Computed values

[HSE06 hybrid DFT] BaIrGeO6 (space group P312) (remark: doubtful: it includes the strain energy of another functional's geometry): E_f = -1.55 eV atom⁻¹
[vdW-DF2] Cu2Y2Zn (space group P4/mbm, No. 127) (remark: doubtful: it includes the strain energy of another functional's geometry): E_f = -0.34 eV atom⁻¹
[GGA-PBEsol] SnAg3NaTe4 (space group P-43m, No. 215): E_f = -0.06 eV atom⁻¹
[SCAN] Bi2Ru (space group Pnnm, No. 58): E_f = 0.12 eV atom⁻¹
[WC] Mg2STe (space group Cm, No. 8) (remark: doubtful: it includes the strain energy of another functional's geometry): E_f = -1.07 eV atom⁻¹
[optB88-vdW] Cu2BeF4 (space group I-42m, No. 121) (remark: doubtful: it includes the strain energy of another functional's geometry): E_f = -2.00 eV atom⁻¹
[r2SCAN+D3(BJ)-ATM] InV2 (space group Cmcm, No. 63) (remark: doubtful: the cells may differ in a second way, such as a distortion that only some of them made, so their differences needn't come from the stated change): E_f = 0.09 eV atom⁻¹
[mBEEF] V2Se3 (space group R-3c, No. 167): E_f = -0.58 eV atom⁻¹
[RPA@r2SCAN] AlB2N3 (space group P6_3/m, No. 176): E_f = -1.09 eV atom⁻¹
[r2SCAN meta-GGA] CrTe5 (space group Cmcm, No. 63) (remark: doubtful: it includes the strain energy of another functional's geometry): E_f = -0.02 eV atom⁻¹
[DFT-LDA] Au3ZrSr2Sb4 (space group P-4m2, No. 115): E_f = -0.57 eV atom⁻¹
[MACE-MPA-0 (machine-learned potential)] In8B2AsPSb8 (space group C222, No. 21): E_f = 0.07 eV atom⁻¹